crystal	system	method	remark	work function with the adsorbate [eV]
clean Ir(111)	intact adsorbed AlMeCl2, surface coverage 0.98 nm⁻²	r²SCAN on r²SCAN+rVV10 geometries	-	5.56
clean Ru(0001)	intact adsorbed HCl, surface coverage 0.99 nm⁻²	r²SCAN on r²SCAN+rVV10 geometries	at best metastable, as a reacted form is lower	4.59
TiN(111), with a full layer of O in the places of the next N, and H on one O in three	intact adsorbed BCl3, coverage 1.08 per nm²	r²SCAN on r²SCAN+rVV10 geometries	an idealized termination	5.20
bare NiAl (110) substrate	intact adsorbed MgCp2, surface coverage 1.08 nm⁻²	r²SCAN on r²SCAN+rVV10 geometries	partly dissociated, with a bond stretched by over 18%	4.29
Mo(110), with half a layer of O in threefold hollows (2×1)	reacted hexafluoroacetylacetone (enol) (split into C5HF6O2 (on Mo) and H (on O)), coverage 0.89 per nm²	r²SCAN on r²SCAN+rVV10 geometries	other products may be lower	5.05